Simulation summary

We ran PBEsol on HSE06 geometries on the Sr_Zr–Ge_Zr complex in baddeleyite (zirconia) (charge -1, spin 1/2, about C1 symmetry, nucleus: Zr with 7 O at 2.07 to 2.21 Å, 2.16 Å from the atom with the most spin) (remark: this charge is never the stable one; the isotropic part lacks core polarization) and found that its b(⁹¹Zr) (axial hf coupling, A∥ = a + 2b) is 0.26 MHz.